According to PBEsol+D3(BJ), Br substituting for Te in MgTe in F-43m (1 in 27) (remark: doubtful) has a net spin magnetization integrated over the cell of 0.399 Bohr magnetons and a largest local magnetic moment (spin contribution) of 0.009 Bohr magnetons.

At the r²SCAN+rVV10 level, Sb substituting for Zn in chalcopyrite ZnSiP2 in I-42d (1 in 10) (remark: doubtful) shows a net spin magnetization integrated over the cell of 0.407 Bohr magnetons and a largest local magnetic moment (spin contribution) of 0.048 Bohr magnetons.

According to LDA, neutral antisite S on the Ag sublattice (S_Ag) in AgKMgS2 in P2/c, monoclinic (supercell of 40 atoms) has a net spin magnetization integrated over the cell of 1 Bohr magnetons and a largest local magnetic moment (spin contribution) of 0.216 Bohr magnetons.

According to BEEF-vdW, a Fe-for-Mn substitution (Fe_Mn) in MnSb2Yb in P4/nmm, tetragonal (1/8 substitution) (remark: doubtful: the pseudopotential, basis or grid may have caused an error; 4f moments left out) has a net spin magnetization integrated over the cell of 1.45 Bohr magnetons and a largest local magnetic moment (spin contribution) of 3.584 Bohr magnetons.

According to GGA-PBEsol, a Fe-for-Ru substitution (Fe_Ru) in AgF6Ru in P-31c, trigonal (1/6 substitution) has a net spin magnetization integrated over the cell of 18 Bohr magnetons and a largest local magnetic moment (spin contribution) of 2.423 Bohr magnetons.

At the HSE06 level, a Co-for-Ni substitution (Co_Ni) in MgNi2 in Fd-3m, cubic (1/16 substitution) (remark: doubtful) shows a net spin magnetization integrated over the cell of 9.903 Bohr magnetons.

At the r²SCAN level, a neutral Cl interstitial in RbScIn2Cl6 in R3 (30-atom cell) (remark: doubtful) shows a net spin magnetization integrated over the cell of 0.112 Bohr magnetons and a largest local magnetic moment (spin contribution) of 0.044 Bohr magnetons.

According to r²SCAN, a Sb-for-S substitution (Sb_S) (site 2 of 3) in CuS7SiY3 in P63, hexagonal (1/14 substitution) has a net spin magnetization integrated over the cell of 1 Bohr magnetons and a largest local magnetic moment (spin contribution) of 0.218 Bohr magnetons.

At the PBEsol+SOC level, a neutral native Ba interstitial (Ba_i) in BaO6RuSb in P312, trigonal (supercell of 27 atoms) shows a net spin magnetization integrated over the cell of 6.92 Bohr magnetons, a largest local magnetic moment (spin contribution) of 1.719 Bohr magnetons and a highest atom-resolved orbital moment m_L in absolute value of 0.043 Bohr magnetons.

According to AM05, an As-for-O substitution (As_O) (site 1 of 3) in Mg3O8V2 in Cmce, orthorhombic (1/16 substitution) has a net spin magnetization integrated over the cell of 1 Bohr magnetons and a largest local magnetic moment (spin contribution) of 0.528 Bohr magnetons.

At the r²SCAN level, a Pb-for-Sc substitution (Pb_Sc) (site 2 of 2) in LaO12Sc4Y3 in Pm, monoclinic (1/8 substitution) shows a net spin magnetization integrated over the cell of 1 Bohr magnetons and a largest local magnetic moment (spin contribution) of 0.206 Bohr magnetons.

At the BLYP level, As substituting for Se in Ca2SeTe in P4/mmm (25% As) shows a net spin magnetization integrated over the cell of 0.906 Bohr magnetons.

At the r²SCAN level, Ni substituting for Li (next to 3 Bi) in Li2Ba2SbBi in P-6m2 (1 in 8) (remark: doubtful: the moment doesn't fit the electron count, so bands are partly filled on this k-mesh) shows a net spin magnetization integrated over the cell of 0.900 Bohr magnetons and a largest local magnetic moment (spin contribution) of 0.657 Bohr magnetons.

According to LDA, a neutral Rb-site vacancy (V_Rb) (site 3 of 3) in Au2KRb3Sb2 in Pm, monoclinic (supercell of 32 atoms) (remark: doubtful: the moment doesn't fit the electron count, so bands are partly filled on this k-mesh) has a net spin magnetization integrated over the cell of 0.538 Bohr magnetons and a largest local magnetic moment (spin contribution) of 0.105 Bohr magnetons.

At the LDA level, a neutral K vacancy in K2B2S7 in P-1 (44-atom cell) (remark: doubtful: the moment doesn't fit the electron count, so bands are partly filled on this k-mesh) shows a net spin magnetization integrated over the cell of 0.586 Bohr magnetons and a largest local magnetic moment (spin contribution) of 0.076 Bohr magnetons.

According to r²SCAN+D3(BJ)-ATM, B2GaLuNO5 in P1, triclinic (dopants on nearby sites) has a net spin magnetization integrated over the cell of 2 Bohr magnetons and a largest local magnetic moment (spin contribution) of 0.572 Bohr magnetons.

At the rVV10 level, a neutral At-site vacancy (V_At) (1-fold site) in At4Hf in P-1, triclinic (supercell of 30 atoms) shows a net spin magnetization integrated over the cell of 1 Bohr magnetons and a largest local magnetic moment (spin contribution) of 0.291 Bohr magnetons.

According to TM, a neutral Ga-site vacancy (V_Ga) (site 4 of 5) in AlGa7N6P2 in Pm, monoclinic (supercell of 32 atoms) (remark: doubtful: the moment doesn't fit the electron count, so bands are partly filled on this k-mesh) has a net spin magnetization integrated over the cell of 1.146 Bohr magnetons and a largest local magnetic moment (spin contribution) of 0.232 Bohr magnetons.

At the LDA level, a neutral N-site vacancy (V_N) (site 9 of 9) in BiN9 in P-1, triclinic (supercell of 40 atoms) shows a net spin magnetization integrated over the cell of 1 Bohr magnetons and a largest local magnetic moment (spin contribution) of 0.528 Bohr magnetons.

According to PBEsol+SOC, a N-for-O substitution (N_O) (2-fold site) in O4SbTa in Pnna, orthorhombic (doped with 6.25% nitrogen) has a net spin magnetization integrated over the cell of 1.004 Bohr magnetons, a largest local magnetic moment (spin contribution) of 0.486 Bohr magnetons and a highest atom-resolved orbital moment m_L in absolute value of 0.003 Bohr magnetons.

According to SOGGA, a Mn-for-Ti substitution (Mn_Ti) in baddeleyite O2Ti (1/8 substitution) has a net spin magnetization integrated over the cell of 3 Bohr magnetons and a largest local magnetic moment (spin contribution) of 2.689 Bohr magnetons.

According to GGA-PBEsol, a neutral Cl-site vacancy (V_Cl) (4-fold site) in a sheet of Cl3LiZn (supercell of 40 atoms) has a net spin magnetization integrated over the cell of 1 Bohr magnetons and a largest local magnetic moment (spin contribution) of 0.209 Bohr magnetons.

According to rVV10, a neutral S-site vacancy (V_S) (site 6 of 7) in S7SeSn3Zr in P1, triclinic (supercell of 24 atoms) (remark: doubtful) has a net spin magnetization integrated over the cell of 0.117 Bohr magnetons and a largest local magnetic moment (spin contribution) of 0.022 Bohr magnetons.

At the HSE06 level, a Ge-for-P substitution (Ge_P) (site 2 of 5) in AlIn5P5Sb in P3m1, trigonal (1/15 substitution) (remark: doubtful) shows a net spin magnetization integrated over the cell of 0.000 Bohr magnetons and a largest local magnetic moment (spin contribution) of 0.000 Bohr magnetons.

According to GGA-PBEsol, Bi substituting for S in CuAu-ordered CuInS2 in P-4m2 (1 in 16) (remark: doubtful: the moment doesn't fit the electron count, so bands are partly filled on this k-mesh) has a net spin magnetization integrated over the cell of 0.797 Bohr magnetons and a largest local magnetic moment (spin contribution) of 0.135 Bohr magnetons.

At the WC level, a Lu-for-Ba substitution (Lu_Ba) in Ba2LaO6Ru in R-3, rhombohedral (1/6 substitution) (remark: not the ground state) shows a net spin magnetization integrated over the cell of 8 Bohr magnetons and a largest local magnetic moment (spin contribution) of 1.752 Bohr magnetons.

According to HSE06, Nb substituting for Pt in L12 MnPt3 in Pm-3m (1 in 24) (remark: doubtful) has a net spin magnetization integrated over the cell of 39.15 Bohr magnetons.

At the HSE12 level, a Cu-for-Cd substitution (Cu_Cd) (site 2 of 6) in Cd8S7Se in Pmm2, orthorhombic (1/16 substitution) shows a net spin magnetization integrated over the cell of 1 Bohr magnetons and a largest local magnetic moment (spin contribution) of 0.345 Bohr magnetons.

According to GGA-PBEsol, Bi substituting for Ca in CaMg3O4 in Cmmm (1 in 6) has a net spin magnetization integrated over the cell of 1 Bohr magnetons and a largest local magnetic moment (spin contribution) of 0.158 Bohr magnetons.

At the r²SCAN level, a Zr-for-Ti substitution (Zr_Ti) (site 1 of 2) in Cu2O8Ti3 in C2/m, monoclinic (1/6 substitution) (remark: not the ground state) shows a net spin magnetization integrated over the cell of 4 Bohr magnetons and a largest local magnetic moment (spin contribution) of 0.679 Bohr magnetons.

At the GGA-PBEsol level, neutral antisite Ti on the Cr sublattice (Ti_Cr) (site 1 of 2) in Cr2NiO6Ti in R3, rhombohedral (supercell of 40 atoms) shows a net spin magnetization integrated over the cell of 14 Bohr magnetons and a largest local magnetic moment (spin contribution) of 2.469 Bohr magnetons.

According to GGA-PBEsol, a Si-for-B substitution (Si_B) in AlBN2 in P3m1, trigonal (1/9 substitution) has a net spin magnetization integrated over the cell of 0.999 Bohr magnetons and a largest local magnetic moment (spin contribution) of 0.087 Bohr magnetons.